Calculated properties

MoTe2, neutral missing Te atom (v(Te)) in a sheet, Te-rich case, periodic cell with 36 atoms by DFT-PBEsol -> defect formation energy 2.51 eV
Ge2SiN4 [Cc], neutral Ge vacancy (site 2 of 2), 28-atom cell, from the pure elements by DFT (LDA) (remark: doubtful: it includes the strain energy of another functional's geometry) -> defect formation energy 8.71 eV
ordered MoSe1.5Te0.5 [Pmn2_1], neutral antisite Se on the Mo sublattice (Se(Mo)) (next to 6 Se), 24 atoms per supercell, pure elements as reference by DFT (LDA) (remark: doubtful: it includes the strain energy of another functional's geometry) -> defect formation energy 4.92 eV
ordered In0.4Ga0.6N [R3m], neutral Li at an interstitial site (Li(i)), 30 atoms per supercell, pure elements as reference by DFT-PBEsol -> defect formation energy 0.36 eV
Li5Cl4Br [I4/mmm], neutral Br-on-Cl antisite (site 1 of 2), 50-atom cell, from the pure elements by PET-OMat-S+D3(BJ) (machine-learned potential) -> defect formation energy 0.61 eV
Ti2BiNaO6 [R3], neutral missing Ti atom (v(Ti)) (6-fold site), 30 atoms per supercell, pure elements as reference by DFT (LDA) (remark: doubtful: it includes the strain energy of another functional's geometry) -> defect formation energy 13.91 eV
Al4Cu2CoIr [Cmm2], neutral missing Co atom (v(Co)), 32 atoms per supercell, pure elements as reference by DFT (LDA) (remark: doubtful: it includes the strain energy of another functional's geometry) -> defect formation energy 2.26 eV
Ge-III, neutral H at an interstitial site (H(i)), 24 atoms per supercell, pure elements as reference by PET-MAD-S 1.6 (machine-learned potential) -> defect formation energy 0.72 eV
HfTe2, neutral missing Hf atom (v(Hf)) in a sheet, Hf-rich case, periodic cell with 36 atoms by PET-OMat-S (machine-learned potential) -> defect formation energy 4.25 eV
ordered GaSb0.25As0.75 [P-43m], neutral missing Ga atom (v(Ga)), 32 atoms per supercell, pure elements as reference by DFT-PBE -> defect formation energy 2.69 eV
B2 RuAl [Pm-3m], neutral Ru vacancy, 32-atom cell, Al-rich by PET-OMat-S (machine-learned potential) -> defect formation energy 0.13 eV
GaIn5N6 [P3m1], neutral missing N atom (v(N)) (site 2 of 6), 36 atoms per supercell, pure elements as reference by DFT-PBE -> defect formation energy 1.31 eV
MgGeCS [Pmm2], neutral antisite S on the Ge sublattice (S(Ge)), 32 atoms per supercell, pure elements as reference by DFT-r2SCAN -> defect formation energy 1.90 eV
ordered Mg0.5Zn0.5SiN2 [P2_1], neutral missing N atom (v(N)) (site 1 of 4), 32 atoms per supercell, pure elements as reference by SevenNet-l3i5 (machine-learned potential) -> defect formation energy 5.45 eV
CdPbTe2 [R-3m], neutral antisite Cd on the Te sublattice (Cd(Te)), 28 atoms per supercell, pure elements as reference by DFT-PBE (remark: doubtful: it includes the strain energy of another functional's geometry) -> defect formation energy 1.39 eV
Cr3Si-type PtNb3, neutral missing Pt atom (v(Pt)), Nb-rich case, periodic cell with 32 atoms by DFT (LDA) (remark: doubtful: it includes the strain energy of another functional's geometry) -> defect formation energy 3.35 eV
Cr2MnO4 [F-43m], neutral missing Cr atom (v(Cr)), 28 atoms per supercell, pure elements as reference by DFT-r2SCAN -> defect formation energy 5.60 eV
AgNb3 [P2/m], neutral antisite Ag on the Nb sublattice (Ag(Nb)) (site 1 of 2), Nb-rich case, periodic cell with 32 atoms by DFT-PBEsol -> defect formation energy 0.31 eV
Hf2Si2PI [P4mm], neutral missing P atom (v(P)), 24 atoms per supercell, pure elements as reference by DFT-r2SCAN (remark: doubtful: it includes the strain energy of another functional's geometry) -> defect formation energy 2.26 eV
TaSbO5 [C2/m], neutral missing Ta atom (v(Ta)), 28 atoms per supercell, pure elements as reference by SevenNet-0 (machine-learned potential) -> defect formation energy 16.40 eV
Th3Y [Pm-3m], neutral missing Y atom (v(Y)), Th-rich case, periodic cell with 32 atoms by DFT-PBEsol (remark: doubtful) -> defect formation energy 2.20 eV
Hf3ZrC3N [Pmmm], neutral C vacancy (next to 6 Hf), 32-atom cell, from the pure elements by PET-OMat-S (machine-learned potential) -> defect formation energy 1.96 eV
PdSeS [P2_1/c], neutral H at an interstitial site (H(i)), 24 atoms per supercell, pure elements as reference by DFT (LDA) (remark: doubtful: it includes the strain energy of another functional's geometry) -> defect formation energy 0.09 eV
AlInNSb [P3m1], neutral missing Sb atom (v(Sb)), 36 atoms per supercell, pure elements as reference by PET-OMat-S (machine-learned potential) -> defect formation energy 0.48 eV